[r2SCAN+U+rVV10] BaCrF8Sn2 (P-1, no. 2): K/G = 2.08, longitudinal wave velocity = 3.58 km/s, transverse speed of sound = 1.94 km/s, average sound speed v_avg = 2.16 km/s, Debye temp. = 259 K, lower limit of lattice thermal conductivity = 0.67 W/m-K
[r2SCAN meta-GGA] potassium yttrium carbonate (KY(CO3)2) (C2/c, no. 15): K/G = 2.31, longitudinal wave velocity = 5.54 km/s, transverse speed of sound = 2.90 km/s, average sound speed v_avg = 3.25 km/s, Debye temp. = 411 K, lower limit of lattice thermal conductivity = 1.1 W/m-K
[r2SCAN meta-GGA] AlAu2Zr3 (P4/mmm, no. 123) (remark: metallic, and in good metals electrons carry most of the heat): K/G = 2.85, longitudinal wave velocity = 4.33 km/s, transverse speed of sound = 2.12 km/s, average sound speed v_avg = 2.38 km/s, Debye temp. = 264 K, lower limit of lattice thermal conductivity = 0.66 W/m-K
[r2SCAN meta-GGA] AgMn2S4 (P2/m, no. 10) (remark: metallic, and in good metals electrons carry most of the heat): K/G = 2.70, longitudinal wave velocity = 4.18 km/s, transverse speed of sound = 2.08 km/s, average sound speed v_avg = 2.33 km/s, Debye temp. = 259 K, lower limit of lattice thermal conductivity = 0.65 W/m-K
[r2SCAN meta-GGA] CrCuMnS4 (Imma, no. 74) (remark: metallic, and in good metals electrons carry most of the heat): K/G = 2.13, longitudinal wave velocity = 6.03 km/s, transverse speed of sound = 3.24 km/s, average sound speed v_avg = 3.62 km/s, Debye temp. = 418 K, lower limit of lattice thermal conductivity = 1.1 W/m-K
[r2SCAN meta-GGA] Al6Au2Pt (Immm, no. 71) (remark: metallic, and in good metals electrons carry most of the heat): K/G = 2.88, longitudinal wave velocity = 4.83 km/s, transverse speed of sound = 2.35 km/s, average sound speed v_avg = 2.65 km/s, Debye temp. = 302 K, lower limit of lattice thermal conductivity = 0.78 W/m-K
[r2SCAN meta-GGA] AgLaZr2 (P4mm, no. 99) (remark: metallic, and in good metals electrons carry most of the heat): K/G = 2.21, longitudinal wave velocity = 3.97 km/s, transverse speed of sound = 2.11 km/s, average sound speed v_avg = 2.36 km/s, Debye temp. = 240 K, lower limit of lattice thermal conductivity = 0.53 W/m-K
[r2SCAN meta-GGA] CdSO4 (Cmcm): K/G = 2.15, longitudinal wave velocity = 4.82 km/s, transverse speed of sound = 2.58 km/s, average sound speed v_avg = 2.88 km/s, Debye temp. = 364 K, lower limit of lattice thermal conductivity = 1.0 W/m-K
[r2SCAN meta-GGA] Ag4Zn4Al (I4/mmm) (remark: metallic, and in good metals electrons carry most of the heat): K/G = 3.33, longitudinal wave velocity = 4.16 km/s, transverse speed of sound = 1.93 km/s, average sound speed v_avg = 2.17 km/s, Debye temp. = 259 K, lower limit of lattice thermal conductivity = 0.72 W/m-K
[r2SCAN meta-GGA] Au3S3Sb (R3c, no. 161): K/G = 2.24, longitudinal wave velocity = 2.46 km/s, transverse speed of sound = 1.30 km/s, average sound speed v_avg = 1.46 km/s, Debye temp. = 153 K, lower limit of lattice thermal conductivity = 0.35 W/m-K
[r2SCAN meta-GGA] Nb4Co2C (Fd-3m) (remark: metallic, and in good metals electrons carry most of the heat): K/G = 2.16, longitudinal wave velocity = 6.47 km/s, transverse speed of sound = 3.47 km/s, average sound speed v_avg = 3.87 km/s, Debye temp. = 476 K, lower limit of lattice thermal conductivity = 1.3 W/m-K
[r2SCAN meta-GGA] CaMgZn (Pnma, no. 62) (remark: metallic, and in good metals electrons carry most of the heat): K/G = 2.01, longitudinal wave velocity = 4.65 km/s, transverse speed of sound = 2.54 km/s, average sound speed v_avg = 2.84 km/s, Debye temp. = 291 K, lower limit of lattice thermal conductivity = 0.64 W/m-K
[r2SCAN meta-GGA] In4RuY5 (P4/mmm, no. 123) (remark: metallic, and in good metals electrons carry most of the heat): K/G = 3.26, longitudinal wave velocity = 3.83 km/s, transverse speed of sound = 1.79 km/s, average sound speed v_avg = 2.01 km/s, Debye temp. = 204 K, lower limit of lattice thermal conductivity = 0.48 W/m-K
[r2SCAN meta-GGA] Bi2FeSc6 (P-62m, no. 189) (remark: metallic, and in good metals electrons carry most of the heat): K/G = 1.61, longitudinal wave velocity = 4.62 km/s, transverse speed of sound = 2.69 km/s, average sound speed v_avg = 2.99 km/s, Debye temp. = 312 K, lower limit of lattice thermal conductivity = 0.69 W/m-K
[r2SCAN meta-GGA] Mg2NiSn (P63/mmc, no. 194) (remark: metallic, and in good metals electrons carry most of the heat): K/G = 1.79, longitudinal wave velocity = 5.08 km/s, transverse speed of sound = 2.88 km/s, average sound speed v_avg = 3.20 km/s, Debye temp. = 363 K, lower limit of lattice thermal conductivity = 0.87 W/m-K
[r2SCAN meta-GGA] Sr6MgAl2 (Immm) (remark: metallic, and in good metals electrons carry most of the heat): K/G = 1.52, longitudinal wave velocity = 3.68 km/s, transverse speed of sound = 2.18 km/s, average sound speed v_avg = 2.41 km/s, Debye temp. = 207 K, lower limit of lattice thermal conductivity = 0.37 W/m-K
[r2SCAN+U] CaGa2MoO6 (C2/c): K/G = 2.91, longitudinal wave velocity = 6.80 km/s, transverse speed of sound = 3.30 km/s, average sound speed v_avg = 3.71 km/s, Debye temp. = 477 K, lower limit of lattice thermal conductivity = 1.4 W/m-K
[r2SCAN meta-GGA] Rh5Sr2Zn5 (Pmmm, no. 47) (remark: metallic, and in good metals electrons carry most of the heat): K/G = 2.18, longitudinal wave velocity = 4.78 km/s, transverse speed of sound = 2.55 km/s, average sound speed v_avg = 2.85 km/s, Debye temp. = 328 K, lower limit of lattice thermal conductivity = 0.82 W/m-K
[r2SCAN+rVV10] C2H7GdO8S (P-1, no. 2): K/G = 2.15, longitudinal wave velocity = 5.07 km/s, transverse speed of sound = 2.72 km/s, average sound speed v_avg = 3.04 km/s, Debye temp. = 434 K, lower limit of lattice thermal conductivity = 1.3 W/m-K
[r2SCAN meta-GGA] VRh4Pt (Cmmm) (remark: metallic, and in good metals electrons carry most of the heat): K/G = 1.81, longitudinal wave velocity = 6.03 km/s, transverse speed of sound = 3.40 km/s, average sound speed v_avg = 3.78 km/s, Debye temp. = 469 K, lower limit of lattice thermal conductivity = 1.2 W/m-K
[r2SCAN+rVV10] Ba2AlSbTe5 (Cmc21): K/G = 2.43, longitudinal wave velocity = 3.08 km/s, transverse speed of sound = 1.59 km/s, average sound speed v_avg = 1.78 km/s, Debye temp. = 161 K, lower limit of lattice thermal conductivity = 0.32 W/m-K
[r2SCAN meta-GGA] Ag4La5Pt (P4/mmm, no. 123) (remark: metallic, and in good metals electrons carry most of the heat): K/G = 3.77, longitudinal wave velocity = 3.16 km/s, transverse speed of sound = 1.40 km/s, average sound speed v_avg = 1.58 km/s, Debye temp. = 156 K, lower limit of lattice thermal conductivity = 0.37 W/m-K
[r2SCAN+rVV10] alpha-uranyl hydroxide: K/G = 2.24, longitudinal wave velocity = 3.91 km/s, transverse speed of sound = 2.07 km/s, average sound speed v_avg = 2.32 km/s, Debye temp. = 315 K, lower limit of lattice thermal conductivity = 0.94 W/m-K
[r2SCAN+U] cesium hexabromouranate(IV) (Cs2UBr6) (Fm-3m, no. 225): K/G = 2.03, longitudinal wave velocity = 1.96 km/s, transverse speed of sound = 1.07 km/s, average sound speed v_avg = 1.19 km/s, Debye temp. = 104 K, lower limit of lattice thermal conductivity = 0.20 W/m-K